{"compound": "the reaction W(CH3)Cl5* + H* → WCl5* + CH4* on W(110)", "method": "r2SCAN+rVV10//rev-vdW-DF2", "remark": "the same calculation in rev-vdW-DF2 missed its lab check; the path may rise further; the barrier may be far too high, as the path may not begin at the reactant's lowest pose; only an estimate, as no saddle converged", "E_act vs. separately adsorbed reactants [eV]": 0.24}
{"compound": "amorphous InGaZnO4 with a low mass density of 5.24 g cm⁻³", "system": "O atom (bonded to 1 In, 1 Ga and 1 Zn; 3.88 Å from the defect) at an O vacancy (charge +2; the missing O was bonded to 1 In and 2 Ga; nearest metals Ga at 1.9 Å, Ga at 2.2 Å, In at 2.7 Å, Ga at 3.2 Å and Zn at 3.5 Å)", "method": "LAK on r2SCAN geometries", "remark": "such values missed their lab check; a learned potential made the glass", "¹⁷O C_Q [MHz]": 4.55}
{"compound": "Al-doped antipolar orthorhombic Pbca HfO2 with 6.25% Al on the cation sites and 1.56% charge-compensating O vacancies on the O sites", "system": "on a (001) polar-phase template at +3% epitaxial strain, in its own energetically favored orientation, one Hf30Al2O63 quasirandom configuration", "method": "DFT (PBEsol)", "remark": "not checked against measurements", "smallest of the three pseudocubic lattice parameters [Å]": 4.862, "intermediate-length cell edge in the pseudocubic setting [Å]": 5.148, "longest edge of the pseudocubic cell [Å]": 5.375}
{"compound": "polar Pca2_1 Hf0.5Zr0.5O2(001) slab between the (110) faces of two molybdenum electrodes shorted together", "system": "8 cation planes thick, ordered alloy, bcc Mo strained to fit the film, abrupt single-domain model, polarization counted from cubic fluorite, with 1 O added for each outermost cation at its top interface, polarized toward the top interface", "method": "r2SCAN+rVV10", "remark": "not checked against measurements; includes any change in the interface's reconstruction", "energy of the oxidized interface relative to the stoichiometric one (uncorrected, referenced to O2 at 0 K) [eV per O added]": -4.34}